{"formula": "monoclinic Na2MgHfP2O12S", "sg": "Cc", "xc": "PBE0", "calculated band gap [eV]": 7.23}
{"formula": "rhombohedral TbRbO2", "sg": "R-3m", "xc": "r²SCANh", "remark": "4f levels left out", "calculated band gap [eV]": 4.85}
{"formula": "monoclinic Zn2Pb3O8", "sg": "C2/m", "xc": "HSE06 hybrid DFT", "calculated band gap [eV]": 1.33}
{"formula": "monoclinic IrFeO4", "sg": "P2/c", "xc": "HSE06 hybrid DFT", "calculated band gap [eV]": 0.00}
{"formula": "GaAlAsP", "sg": "R3m", "xc": "HSE06 hybrid DFT", "calculated band gap [eV]": 2.07}
{"formula": "monoclinic MnZnSi2O6", "sg": "C2/c", "xc": "r²SCAN+U", "calculated band gap [eV]": 2.93}
{"formula": "triclinic Zr3HfO", "sg": "P-1", "xc": "r2SCAN meta-GGA", "calculated band gap [eV]": 0.00}
{"formula": "tetragonal ZnCuAgSiTe4", "sg": "I-4", "xc": "DD-r²SCANH with spin-orbit coupling", "calculated band gap [eV]": 1.43}